DFT results

At the TASK level, C on O's site near the interface of amorphous SiO2 on amorphous InGaZnO4 (2.2 Å into the amorphous InGaZnO4 from interface 2) (remark: one site in one model; the glass itself may hold the carrier; includes a wider rearrangement of the stack; an unsure charge correction; the same calculation in HSE06 missed its lab check) shows an E(+6/+2) − E$_{V}$, with E$_{V}$ of amorphous InGaZnO$_{4}$ of 2.37 eV.